Simulation summary

Formula & Space group & Functional & Result \\
\hline
BiCu$_{2}$SbS$_{4}$ & Pmn2$_{1}$ & r²SCAN+D4 & D$_{calc}$ 5.78 g/cm³; E$_{hull}$ (compound itself excluded from the hull) 21 meV atom⁻¹ \\
Ni$_{4}$Ga$_{3}$Ge$_{4}$ & R3m & r²SCAN & D$_{calc}$ 7.68 g/cm³; cohesive energy of the solid 4.12 eV per atom; density of states at the Fermi energy 0.301 per eV per atom \\
Na2MgAlGe2 & P-4m2 & r²SCAN & D$_{calc}$ 3.02 g/cm³; E$_{hull}$ (compound itself excluded from the hull) 17 meV atom⁻¹; cohesive energy of the solid 2.78 eV per atom; density of states at the Fermi energy 0.23 per eV per atom \\
PbZn$_{6}$Ga$_{8}$Se$_{20}$ & I$\bar{4}$ & r²SCAN+rVV10 & D$_{calc}$ 5.38 g/cm³; E$_{hull}$ (compound itself excluded from the hull) 38 meV atom⁻¹; cohesive energy of the solid 3.32 eV per atom \\